- amorphous In-Ga-O with In:Ga = 2:1, Ga atom (neighbours O at 1.84, 1.86, 1.96 and 2.03 Å; H at 1.75 Å; nearest metal In at 2.97 Å; 1.75 Å from the defect) at an O vacancy holding one H (charge +1; as H on metal; the missing O was bonded to 2 In and 2 Ga; nearest metals Ga at 2.0 Å, In at 2.0 Å, In at 2.2 Å, Ga at 2.5 Å and Ga at 3.7 Å): HSE06 ΔSCF on r2SCAN geometries (remark: not checked against measurements; a learned potential made the glass; without the cell's charged background, about 0.2 eV higher per unit of positive charge) Ga 2p core-level binding energy shift relative to the Ga average in the defect-free film -0.07 eV